DFT results

compound; system; method; remark; result
gas-phase protolysis Si(CH3)3(N(CH3)2) + HCl → SiCl(CH3)3 + HN(CH3)2; -; PBE0-D3(BJ)//ωB97X-D3(BJ); -; ΔH_rxn at 298 K -59.0 kJ mol⁻¹
gas-phase reaction Al(hfac)Cl2 → Al(hfac)Cl + Cl; hfac: hexafluoroacetylacetonate; ωB97M(2)//PBE0-D3(BJ); not checked against measurements; enthalpy of reaction at 298 K 440.8 kJ mol⁻¹
the gas-phase reaction AlMeCl2 + NH3 → AlCl2(NH2) + CH4; -; PBE0-D3(BJ); not checked against measurements; "enthalpy of reaction at 298 K -82.5 kJ mol⁻¹; entropy of reaction, ΔS_rxn (T = 298 K, P = 1 bar) -17 J/(mol K)"
gas-phase reaction SiMe(OMe)3 + H2O → Si(OH)(OMe)3 + CH4; -; ωB97M(2)//PBE0-D3(BJ); -; enthalpy of reaction at 298 K -111.1 kJ mol⁻¹
the gas-phase ligand exchange RuCp2 + AlCl3 → RuCpCl + AlCpCl2; -; r2SCAN-D4//ωB97X-D3(BJ); not checked against measurements; ΔH_rxn at 298 K 237.1 kJ mol⁻¹
vapor-phase ligand metathesis of TaI5 with Al(CH3)2Cl giving TaClI4 and Al(CH3)2I; -; PW6B95-D3(BJ)//ωB97X-D3(BJ); not checked against measurements; ΔH_rxn at 298 K 1.7 kJ mol⁻¹
gas-phase protolysis RhCp(CO)2 + HI → RhI(CO)2 + CpH; -; CCSD(T)//ωB97X-D3(BJ); the same calculation in ωB97M-V missed its lab check on transition metals' reaction enthalpies; ΔH_rxn at 298 K 78.9 kJ mol⁻¹
insertion channel of the gas-phase SiF2 + AlF3 reaction leading to Al(SiF3)F2; -; PBE0-D3(BJ)//ωB97X-D3(BJ); -; ΔH_rxn at 298 K -123.8 kJ mol⁻¹
gas-phase reaction Al(C2H5)2(CH3) → Al(C2H5)(CH3) + C2H5; -; PBE0-D3(BJ); not checked against measurements; "enthalpy of reaction at 298 K 303.2 kJ mol⁻¹; ΔS_reaction (T = 298 K, P = 1 bar) 182 J/(mol K)"
gas-phase reaction SbH2(SiH3) → SbH + SiH4; -; ωB97M-V//PBE0-D3(BJ); not checked against measurements; "enthalpy of reaction at 298 K 116.0 kJ mol⁻¹; ΔGr at 298 K and 1 bar 83 kJ mol⁻¹; ΔGr at 500 K and 1 bar 61 kJ mol⁻¹; ΔGr at 700 K and 1 bar 39 kJ mol⁻¹"
the gas-phase reaction cyclo[C(CCH)CHCHCHCHCH] → cyclo[C(CCH)CHCHCCHCH] + H; -; PBE0-D3(BJ); not checked against measurements; "enthalpy of reaction at 298 K 458.8 kJ mol⁻¹; ΔS_reaction (T = 298 K, P = 1 bar) 120 J/(mol K)"
oxidative addition reaction PtCl2(CO)2 + SiH2Cl2 → Pt(SiH2Cl)Cl3(CO)2 in the gas phase; -; ωB97M-V//ωB97X-D3(BJ); this method missed its lab check on transition metals' reaction enthalpies; "ΔH_rxn at 298 K 114.0 kJ mol⁻¹; ΔG of reaction at 100 °C and 1 bar 171.3 kJ mol⁻¹; ΔG of reaction at 200 °C and 1 bar 187.6 kJ mol⁻¹; ΔG of reaction at 300 °C and 1 bar 203.8 kJ mol⁻¹; ΔG of reaction at 400 °C and 1 bar 219.9 kJ mol⁻¹"
gas-phase reaction InCp + H2O → In(OH) + CpH; -; CCSD(T)//PBE0-D3(BJ); not checked against measurements; enthalpy of reaction at 298 K 71.4 kJ mol⁻¹
gas-phase reaction Zr(NMe2)3(NEtMe) → ZrH(NMe2)3 + MeN=CHMe; -; r2SCAN-D4//PBE0-D3(BJ); not checked against measurements; enthalpy of reaction at 298 K 172.9 kJ mol⁻¹
gas-phase reaction TeH(iBu) → TeH2 + Me2C=CH2; -; r2SCAN-D4//PBE0-D3(BJ); not checked against measurements; enthalpy of reaction at 298 K 74.1 kJ mol⁻¹
gas-phase reaction AlH2(tBu) → AlH3 + Me2C=CH2; -; CCSD(T)//PBE0-D3(BJ); not checked against measurements; enthalpy of reaction at 298 K 82.4 kJ mol⁻¹
gas-phase reaction Zn(C2H5)F → ZnF + C2H5; -; ωB97M(2)//PBE0-D3(BJ); not checked against measurements; enthalpy of reaction at 298 K 298.7 kJ mol⁻¹
the gas-phase reaction TaI4 → TaI3 + I; -; ωB97M(2)//PBE0-D3(BJ); not checked against measurements; enthalpy of reaction at 298 K 308.2 kJ mol⁻¹
the gas-phase reaction SiH3(NSi2H6) + HF → SiH2F(NSi2H6) + H2; NSi2H6: disilylamido; ωB97M(2)//PBE0-D3(BJ); -; enthalpy of reaction at 298 K -136.1 kJ mol⁻¹
gas-phase reaction CH3CH2OH + cyclo[OSiH2OSiH2] → CH3CH2OSiH2OSiH2OH; "second reactant: a molecular model of a siloxane ring of two Si; surface modeled: silica"; ωB97M-V//ωB97X-D3(BJ); not checked against measurements; "ΔH_rxn at 298 K -129.8 kJ mol⁻¹; ΔG of reaction at 100 °C and 1 bar -77.6 kJ mol⁻¹; ΔG of reaction at 200 °C and 1 bar -62.5 kJ mol⁻¹; ΔG of reaction at 300 °C and 1 bar -47.3 kJ mol⁻¹; ΔG of reaction at 400 °C and 1 bar -32.2 kJ mol⁻¹"
gas-phase silylation Ni(acac)2 + SiH4 → Ni(SiH3)(acac) + Hacac; Hacac: acetylacetone (enol), acac: acetylacetonate; ωB97M-V//ωB97X-D3(BJ); "not checked against measurements; a ground state's spin is unsure"; "ΔH_rxn at 298 K 151.0 kJ mol⁻¹; ΔG of reaction at 100 °C and 1 bar 131.3 kJ mol⁻¹; ΔG of reaction at 200 °C and 1 bar 125.9 kJ mol⁻¹; ΔG of reaction at 300 °C and 1 bar 120.5 kJ mol⁻¹; ΔG of reaction at 400 °C and 1 bar 115.1 kJ mol⁻¹"
gas-phase reaction Ti(NMe2)3(StBu) → Ti(NMe2)3(SH) + Me2C=CH2; -; PBE0-D3(BJ); not checked against measurements; "enthalpy of reaction at 298 K 71.4 kJ mol⁻¹; entropy of reaction, ΔS_rxn (T = 298 K, P = 1 bar) 200 J/(mol K)"
the gas-phase reaction InEt2(hmds) + H2O → InEt(hmds)(OH) + C2H6; hmds: bis(trimethylsilyl)amido; r2SCAN-D4//PBE0-D3(BJ); not checked against measurements; enthalpy of reaction at 298 K -68.6 kJ mol⁻¹
gas-phase reaction Ti(CH3CH(CH3)O)4 → Ti(CH3CH(CH3)O)3(CH3CHO) + CH3; -; RPBE//PBE0-D3(BJ); not checked against measurements; enthalpy of reaction at 298 K 284.7 kJ mol⁻¹